First-principles data

CuAl2 [I4/mcm, tetragonal], C16 crystal, stretched in the [110] direction, cell otherwise free to relax
functional: r²SCAN
remark: not checked against measurements; approximate; only a few wavevectors were tested
true stress at the onset of the first instability (elastic): 6.22 GPa
engineering strain at which the crystal first becomes unstable in tension: 4.7 %

BeTe [F-43m, cubic], under uniaxial tension along [100], all other stress components relaxed
functional: r²SCAN
remark: not checked against measurements; approximate; only a few wavevectors were tested
critical true stress σc (phonon instability occurs first): 20.7 GPa
engineering strain at which the crystal first becomes unstable in tension: 27.9 %